First-principles data

* InGaZnO₄ (amorphous, low density, 5.24 g/cm³), Ga atom (with a share of the trapped electrons; neighbours O at 1.88, 1.91 and 1.93 Å; nearest metal Ga at 2.67 Å; 1.6 Å from the defect) at an O vacancy (charge 0; the missing O was bonded to 2 Ga and 1 Zn; nearest metals Ga at 1.6 Å, Ga at 1.7 Å, Zn at 2.6 Å, Ga at 3.3 Å and Zn at 3.5 Å): LAK ΔSCF on r²SCAN geometries (remark: not checked against measurements; a learned potential made the glass) ΔBE(Ga 2p) relative to the Ga mean in the defect-free film -0.01 eV